Calculated properties

orthorhombic BeCd2O3 (Imm2, No. 44), -2.4% biaxial strain in the (001) plane, other dimensions held / DD-RSH-CAM / calculated minimum direct energy gap: 3.014 eV